Simulation summary

With PBEsol, we obtain for the scandium zirconium nitride ScZr3N4 [Pm-3m] a shear modulus of 171 GPa and a Young's modulus of 421 GPa.
With DD-RSH-CAM with spin-orbit coupling, we obtain for tungsten disulfide (WS2) [P63/mmc] a computed excess of the least direct gap over the band gap by DD-RSH-CAM of 0.97 eV.
Calculations on LiTiS2 [R3m] with LDA yield a density of 3.25 g/cm³, an energy above competing phases of 56 meV/atom and a states at Fermi level of 0.50 per eV per atom.
Calculations on Na2Mg5Si4O14 [P-1] with r²SCAN+U yield a volume of 11.5 Å³/atom.
With MPB, on r²SCAN with the gap of HSE06, we obtain for CdI2-type magnesium iodide a least pitch of two waveguides at 1310 nm of 1898 nm.
With Boltzmann equation in r²SCAN, with Sn's mass set to 28.1, we obtain for wurtzite-derived orthorhombic zinc tin nitride [Pna21] (temperature: 300, mass of: Sn, mass: 28.1) a mean lattice thermal conductivity at 300 K by the Boltzmann equation in r2SCAN, with one element's mass changed of 35.01 W/(m K), a lattice thermal conductivity in its best direction at 300 K by the Boltzmann equation in r2SCAN, with one element's mass changed of 37.03 W/(m K), a lattice thermal conductivity in its worst direction at 300 K by the Boltzmann equation in r2SCAN, with one element's mass changed of 33.73 W/(m K), a ratio of the best direction's lattice thermal conductivity to the worst's at 300 K by the Boltzmann equation in r2SCAN, with one element's mass changed of 1.10, a mean lattice thermal conductivity with one isotope of each element at 300 K by the Boltzmann equation in r2SCAN, with one element's mass changed of 36.79 W/(m K) and a mean width of the phonons, as a share of their frequency, at 300 K by the Boltzmann equation in r2SCAN, with one element's mass changed of 0.69 %.
Calculations on the titanium tantalum carbide Ti4TaC4 [I4/m] with r2SCAN yield a volume of 11.4 Å³/atom.
With r²SCAN with the gap of HSE06, with independent particles, we obtain for double perovskite strontium magnesium tungstate [I4/m] a highest principal refractive index at 532 nm of 2.10.
Calculations on the Ti-W-Ga compound Ti2WGa [P4/mmm] with r2SCAN yield a shear modulus of 78 GPa and a Young's modulus of 202 GPa.
With r2SCAN, we obtain for a (110) slab of lithium zinc fluoride Li2ZnF4 [Imma] (remark: may be polar) a surface energy of 0.88 J/m2.
Calculations on a (30-38) slab of lanthanum nickel phosphide La2NiP2 [P63/mmc] (spin-unpolarized) with r2SCAN yield a surface energy of 1.15 J/m2.
Calculations on HfNi12Zn3 [P4/mmm] with r2SCAN yield a density of 9.80 g/cm³, an energy above competing phases of 23 meV/atom, a cohesive energy of 4.36 eV/atom and a states at Fermi level of 0.63 per eV per atom.
Calculations on Ca2La2MgTi3O12 [P-1] with DD-r²SCANH with spin-orbit coupling yield a computed band gap of 4.23 eV.
Calculations on Ca3SbP [Pm-3m] with r²SCAN+rVV10 yield a density of 2.95 g/cm³, an energy above competing phases of 123 meV/atom and a cohesive energy of 3.76 eV/atom.
With r2SCAN, we obtain for the barium palladium silicide BaPdSi [P213] a resistivity at 300 K of a square wire 8 nm wide in r2SCAN, with any correction for spin-orbit coupling of 88.4 μΩ cm, a Drude lifetime of the electrons at 300 K in r2SCAN, with any correction for spin-orbit coupling of 25.1 fs, a phonon-limited resistivity at 77 K by Ziman's formula in r2SCAN, with any correction for spin-orbit coupling of 6.05 μΩ cm, a plasma energy in r2SCAN, with any correction for spin-orbit coupling of 2.24 eV, a rise of the phonon-limited resistivity with temperature at 300 K in r2SCAN, with any correction for spin-orbit coupling of 0.370 % per K and a ratio of the highest to the lowest resistivity by direction in r2SCAN, with any correction for spin-orbit coupling of 1.00.
Calculations on the Ba-Cd-In compound Ba2Cd3In [Cm] with r²SCAN+rVV10 yield a bulk modulus of 32 GPa.
Calculations on the Fe-Co-Al compound FeCoAl2 [P4/mmm] with PBEsol yield a density of 6.17 g/cm³, an energy above competing phases of 0 meV/atom and a states at Fermi level of 0.75 per eV per atom.
Calculations on the magnesium cadmium zinc oxide MgCdZn2O4 [I-42m] with Boltzmann equation in r²SCAN yield a share of the lattice thermal conductivity that is tunnelling between modes at 300 K by the Boltzmann equation in r2SCAN of 1.10 %, a ratio of the best direction's lattice thermal conductivity to the worst's at 300 K by the Boltzmann equation in r2SCAN of 1.30, a lattice thermal conductivity in its worst direction at 300 K by the Boltzmann equation in r2SCAN of 11.83 W/(m K), a mean width of the phonons, as a share of their frequency, at 300 K by the Boltzmann equation in r2SCAN of 1.13 % and a mean lattice thermal conductivity at 300 K by the Boltzmann equation in r2SCAN of 14.21 W/(m K).
With PBEsol, we obtain for the zirconium titanium nitride ZrTi5N4 [C2/m] a mean linear thermal expansion at 300 K in the full quasi-harmonic approximation by PBEsol of 6.1 10⁻⁶/K and a share of the positive part of the expansion at 300 K that modes with a negative Grüneisen parameter cancel, by PBEsol of 0.00 %.
Calculations on Ti3GeN2 [P63/mmc] with r2SCAN yield a computed band gap of 0.00 eV.
With r2SCAN, we obtain for a (107) slab of Fe-Ni compound Fe5Ni2 [I4/mmm] a surface energy of 2.40 J/m2.
With Boltzmann equation in r²SCAN+rVV10, with Na's mass set to 4, we obtain for NaGeSbO5 [C2/c] (temperature: 300, mass of: Na, mass: 4.0) a share of the lattice thermal conductivity that is tunnelling between modes at 300 K by the Boltzmann equation in r2SCAN, with one element's mass changed of 7.20 %, a share of the heat-carrying phonons' scattering that is by four-phonon collisions at 300 K by the Boltzmann equation in r2SCAN, with one element's mass changed of 21.7 %, a free path beyond which half of the heat is carried at 300 K by the Boltzmann equation in r2SCAN, with one element's mass changed of 31.2 nm, a lattice thermal conductivity along a at 300 K by the Boltzmann equation in r2SCAN, with one element's mass changed of 5.19 W/(m K), a lattice thermal conductivity along b at 300 K by the Boltzmann equation in r2SCAN, with one element's mass changed of 4.23 W/(m K) and a lattice thermal conductivity along c at 300 K by the Boltzmann equation in r2SCAN, with one element's mass changed of 7.84 W/(m K).
With HSE06, on the structure from r²SCAN, of the electrons alone, at long wavelengths, we obtain for KBaGdWO6 [F-43m] a birefringence in HSE06 of 0.000 and a refractive index in HSE06 of 2.029.
Calculations on AsPO5 [P212121] with HSE06 (remark: without LO-TO splitting) yield a highest zone-center phonon of 1206 cm-1.